First-principles data

BCl3 adsorbed on bare TiN(100), coverage 0.86 per nm², intact by vdW-DF2 => length of the shortest adsorbate-to-surface B-N bond 1.45 Å